Crystal; Symmetry; Case; Functional; Remark; Result
delafossite LaCuO2; R-3m; -; DD-r2SCANH; -; "calculated maximum gap around the Fermi energy 4.562 eV; calculated HOMO-LUMO energy gap ΔEHL 4.562 eV"
In2Cs4SeCl9; Cm, monoclinic; far configuration; SCAN0; -; "calculated HOMO-LUMO energy gap ΔEHL 2.639 eV; total magnetic moment per cell 2 μB; largest atomic spin magnetic moment 0.557 μB"
lithium neptunium oxide Li4NpO5; I4/m, tetragonal; neutral interstitial H atom, 30-atom supercell; PBEsol; -; largest displacement magnitude among host-lattice atoms 0.294 Å
W2GeSi3; P21/m; (001) surface, 7.9 Å film; r2SCAN; -; "mean nearest-neighbour (NN) spacing 2.473 Å; film thickness (nucleus to nucleus) 7.356 Å; shortest nearest-neighbor distance 2.375 Å"
Al2In5N3As4; R3m, rhombohedral; Sn-on-In substitution (site 5 of 5), 1/15 substitution; SG4; doubtful: it includes the strain energy of another functional's geometry; ΔE_sub 0.06 eV
intermetallic LaY4Al5; P4/mmm, tetragonal; -; HSE03+SOC; -; electronic DOS in a window of about ±0.2 eV centered on the Fermi energy 0.317 states/eV per atom
ordered NbW0.5Mo0.5; P4/mmm, tetragonal; (110) face, slab thickness = 4.5 Å; PBEsol; -; calculated bandgap 0.00 eV
hafnium niobium carbide Hf4NbC4; I4/m, tetragonal; Mo-on-Nb substitution, 1/4 substitution; PBEsol; -; electronic DOS in a window of about ±0.4 eV centered on the Fermi energy 0.398 states/eV per atom